DFT results

Q: What does DFT (PBEsol) give for the band of the O-H stretch of weakly hydrogen-bonded OH bonded to Si (the lower in wavenumber of 2 such; one mode per cell) at the reacting site before the step O-H* + Ir(MeCp)(chd) → O-Ir(chd)* + MeCpH (chd = 1,3-cyclohexadiene) on α-cristobalite SiO2(101) slab bearing 4.9 single silanols (≡Si-OH) per square nanometer of surface (computational cell 1.6 nm² in area)?
A: The mean internuclear distance r of the bonds taking part in the stretch is 0.984 Å.

Task: estimate the r²SCAN+rVV10 result for the band of the O-H stretch of weakly hydrogen-bonded OH bonded to Ga and W (one mode per cell) at the reacting site after the step O-WF5* + H2O → O-WF4(OH)* + HF (earlier: WF6 binds at O-H and loses F as HF) on amorphous InGaZnO4 with 6.9 OH/nm² (computational cell 1.2 nm² in area) (remark: one small patch, and a learned potential made the glass; the product may have lower forms).
Answer: mean internuclear distance r of the bonds taking part in the stretch 0.970 Å, Cartesian force constant of the bonded pair projected onto the bond axis 45.7 eV/Å² and H-bond contact distance between H and O 2.27 Å

Q: What does r²SCAN+rVV10 give for the band of the Si-H stretch of SiH bonded to Ge and two Si (mixed with the Si-H stretch of SiH bonded to two Ge and Si; Si-H stretch of SiH bonded to three Ge; one mode per cell) on (2×1)-reconstructed Si0.5Ge0.5(100) surface with each dimer atom capped by a single H (computational cell 1.2 nm² in area) (remark: one random arrangement of the alloy)?
A: The mean internuclear distance r of the bonds taking part in the stretch is 1.492 Å, the Cartesian force constant of the bonded pair projected onto the bond axis is 16.1 eV/Å² and the weight of the assigned motion in the band is 62 %.

Q: What does rev-vdW-DF2 give for the band of the Mo-O stretch of O bonded to Al and Mo (one mode per cell) at the reacting site before the step O-MoCl4* + H2O → O-MoCl3(OH)* + HCl (earlier: MoCl5 binds at O-H and loses Cl as HCl) on hydroxylated α-Al2O3(0001) (15.3 bridging OH/nm²) (computational cell 1.4 nm² in area)?
A: The mean internuclear distance r of the bonds taking part in the stretch is 1.720 Å.

Q: What does r²SCAN+rVV10 give for the band of the symmetric Pt-C stretch of CH3 bonded to Pt (one mode per cell) at the reacting site after the step Pt(MeCp)Me3 → C9H15Pt* + H* (Pt(MeCp)Me3 dissociates at a C-H bond of the ring's methyl) on pristine Ru(0001) slab (computational cell 1.0 nm² in area) (remark: the product may have lower forms)?
A: The mean internuclear distance r of the bonds taking part in the stretch is 2.036 Å and the Cartesian force constant of the bonded pair projected onto the bond axis is 11.2 eV/Å².

Q: What does rev-vdW-DF2 give for the band of the O-H stretch of OH bonded to Hf and Si (2 modes per cell) at the reacting site after the step O-H* + HfCl4 → O-HfCl3* + HCl on Si(111), with one OH on each top Si atom (1.2 nm² cell) (remark: an idealized termination; the product may have lower forms)?
A: The mean internuclear distance r of the bonds taking part in the stretch is 0.981 Å.

Q: What does r²SCAN+rVV10 give for the band of the Hf-O stretch of OH bonded to two Hf (mixed with the bend of OH bonded to two Hf; the higher in wavenumber of 2 such; one mode per cell) at the reacting site before the step O-HfCl3* + H2O → O-HfCl2(OH)* + HCl (earlier: HfCl4 binds at O-H and loses Cl as HCl) on hydroxylated m-HfO2(-111) surface (OH coverage: 2.3 nm⁻² terminal, 2.3 nm⁻² bridging) (computational cell 1.3 nm² in area)?
A: The mean internuclear distance r of the bonds taking part in the stretch is 2.047 Å and the Cartesian force constant of the bonded pair projected onto the bond axis is 11.4 eV/Å².

Q: What does rev-vdW-DF2 give for the band of the symmetric W-O stretch of O bonded to Mo and two W (mixed with the Mo-O stretch of O bonded to Mo and two W; one mode per cell) at the reacting site before the step MoO2Cl* → MoO2* + Cl* (earlier: MoO2Cl2 dissociates at its bond to Cl) on pristine W(110) slab (computational cell 1.1 nm² in area) (remark: other bonds also changed, which the equation doesn't show)?
A: The mean internuclear distance r of the bonds taking part in the stretch is 2.085 Å.

Task: estimate the rev-vdW-DF2 result for the band of the Si-H stretch of SiH bonded to three Si (one mode per cell) at the reacting site before the step Cl* + H* → HCl(g) (at neighbouring atoms of two dimers in one row (Si-Cl and Si-H)) on otherwise clean Si0.75Ge0.25(001)-2×1 (computational cell 2.4 nm² in area).
Answer: mean internuclear distance r of the bonds taking part in the stretch 1.502 Å

Task: estimate the r²SCAN+rVV10 result for the band of the antisymmetric La-O stretch of O bonded to three La and Mo (mixed with the La-O stretch of O bonded to La and Mo; 2 modes per cell) at the reacting site after the step MoO2Cl2 → MoO2Cl* + Cl* on clean hexagonal La2O3(0001) (computational cell 1.2 nm² in area) (remark: the product may have lower forms).
Answer: mean internuclear distance r of the bonds taking part in the stretch 2.355 Å and Cartesian force constant of the bonded pair projected onto the bond axis 3.5 eV/Å²

Task: estimate the rev-vdW-DF2 result for the band of the symmetric N-H stretch of weakly hydrogen-bonded NH2 bonded to Si (2 modes per cell) at the reacting site after the step N-H* + HfI4 → N-HfI3* + HI on (0001) face of beta-Si3N4 carrying 6.0 NH2 sites and 6.0 NH sites per nm² (computational cell 1.5 nm² in area) (remark: the product may have lower forms).
Answer: mean internuclear distance r of the bonds taking part in the stretch 1.024 Å

Q: What does DFT (PBEsol) give for the band of the antisymmetric Si-C stretch of CH3 bonded to Si (mixed with the rock of CH3 bonded to Si; 2 modes per cell) at the reacting site after the step N-H* + SiMe3(NMe2) → N-SiMe3* + HNMe2 on AlN(10-10) with 1 ML NH2 atop surface Al and 1 ML H atop surface N (one per site) (computational cell 0.9 nm² in area) (remark: the product may have lower forms)?
A: The mean internuclear distance r of the bonds taking part in the stretch is 1.881 Å.

Q: What does r²SCAN+rVV10 give for the band of the C-C stretch of CH bonded to two C and Ir (mixed with the skeletal bend at Ir bonded to two C and 9 Ir; the 3rd highest in wavenumber of 3 such; one mode per cell) at the reacting site after the step RuCp2 → Ru(C5H5)* + C5H5* on pristine Ir(111) slab (computational cell 1.0 nm² in area) (remark: the product may have lower forms)?
A: The mean internuclear distance r of the bonds taking part in the stretch is 1.477 Å, the Cartesian force constant of the bonded pair projected onto the bond axis is 21.2 eV/Å² and the weight of the assigned motion in the band is 58 %.

Q: What does r²SCAN+rVV10 give for the band of the Mo-F stretch of F bonded to Mo and W (4 modes per cell) at the reacting site after the step WF6 → WF5* + F* on pristine Mo(110) slab (computational cell 1.1 nm² in area) (remark: the product may have lower forms)?
A: The mean internuclear distance r of the bonds taking part in the stretch is 2.208 Å, the Cartesian force constant of the bonded pair projected onto the bond axis is 4.0 eV/Å² and the weight of the assigned motion in the band is 77 %.

Task: estimate the r²SCAN+rVV10 result for the band of the Ge-N stretch of N bonded to two C and Ge (mixed with the motion of the slab's own bonds; the lower in wavenumber of 2 such; one mode per cell) at the reacting site after the step Hf(NEtMe)4 → Hf(NEtMe)3* + NEtMe* on bare Ge(100), with buckled dimers (p(2×2)) (1.3 nm² cell) (remark: the product may have lower forms).
Answer: mean internuclear distance r of the bonds taking part in the stretch 1.875 Å, Cartesian force constant of the bonded pair projected onto the bond axis 13.9 eV/Å² and weight of the assigned motion in the band 32 %

Q: What does rev-vdW-DF2 give for the band of the symmetric C-H stretch of CH3 bonded to Mg and Si (one mode per cell) at the reacting site after the step SiMe3(NMe2) → SiMe3* + NMe2* on bare MgO(100) (computational cell 1.4 nm² in area) (remark: the product may have lower forms)?
A: The mean internuclear distance r of the bonds taking part in the stretch is 1.105 Å.